{"formula": "AuH4WNTe4", "sg": "#82", "xc": "r2SCAN+D3(BJ)", "m_h* (harmonic average over directions) [m0]": 0.885}
{"formula": "Heusler AlCo2Ta", "case": "-0.5% biaxial strain in the (001) plane", "xc": "r2SCAN", "computed bandgap energy [eV]": 0.0}
{"formula": "Ni3Al3Co2", "sg": "#6", "xc": "PBEsol+DMFT", "maximum dynamically screened moment of a d shell in the paramagnetic state [Bohr magnetons]": 0.471, "maximum instantaneous local moment of a d shell [Bohr magnetons]": 1.424, "mass enhancement m*/m": 1.682}
{"formula": "In5AlN5As", "sg": "#187", "xc": "r2SCAN+rVV10", "reflectivity R(λ = 589 nm) [%]": 34.27, "RI at 589 nm": 3.579, "extinction coefficient at 589 nm": 0.903, "RI at 193 nm": 1.859, "extinction coefficient at 193 nm": 1.789}
{"formula": "NbTi2CrN4", "sg": "#160", "xc": "r2SCAN", "DOS near E_F (about ±0.2 eV) [states/eV per atom]": 0.379, "spin polarization near the Fermi level [%]": 2.45, "largest local spin magnetic moment μ_spin [Bohr magnetons]": 2.675}
{"formula": "SrScPt2Ga2", "sg": "P-3m1", "xc": "SevenNet-l3i5 (machine-learned potential)", "E_form [eV per atom]": -0.9}
{"formula": "cubic perovskite NiTlF3", "sg": "#221", "case": "+2% biaxial strain in the (110) plane, other dimensions held", "xc": "PBEsol+DMFT", "maximum dynamically screened moment of a d shell in the paramagnetic state [Bohr magnetons]": 1.942, "maximum instantaneous local moment of a d shell [Bohr magnetons]": 1.957}
{"formula": "Pd3Ga", "sg": "P63/mmc", "xc": "HISS", "computed bandgap energy [eV]": 0.0}
{"formula": "Y2H2BrI3", "sg": "#187", "case": "P3m1 order with 15% unlike pairs", "xc": "PET-OMAD-S (machine-learned potential)", "remark": "doubtful: it includes the strain energy of another functional's geometry", "energy difference ΔE with respect to the P3m1 arrangement having 20% dissimilar-atom pairs [meV atom⁻¹]": 0.418}
{"formula": "Au2Mo", "sg": "#71", "case": "on the lattice of MoPd2", "xc": "r2SCAN+D3(BJ)", "DOS near E_F (about ±0.2 eV) [states/eV per atom]": 0.983, "Fermi-surface average of v_F [10⁵ m/s]": 3.496}
{"formula": "Cd3PbTe4", "sg": "#160", "xc": "SCAN+rVV10", "remark": "doubtful: it includes the strain energy of another functional's geometry", "E_form [eV per atom]": -0.3}
{"formula": "Hf2Pr2O5S2", "sg": "#139", "xc": "MACE-MPA-0 (machine-learned potential)", "incompressibility [GPa]": 130}
{"formula": "SnRuLa3", "sg": "#221", "case": "at 1 GPa", "xc": "optPBE-vdW", "mean atomic volume [Å³/atom]": 32}
{"formula": "PtI3", "sg": "P321", "xc": "PET-OMAD-S (machine-learned potential)", "mean atomic volume [Å³/atom]": 33}
{"formula": "Ti2HfN2", "sg": "#71", "xc": "PBEsol", "remark": "without LO-TO splitting", "highest optical phonon frequency at Γ [cm⁻¹]": 624}
{"formula": "ordered AlTe0.5Se0.5", "sg": "#187", "xc": "MACE-MPA-0+D3(BJ) (machine-learned potential)", "lowest Γ-point phonon frequency excluding acoustic modes (imaginary reported as negative) [cm⁻¹]": 23.06}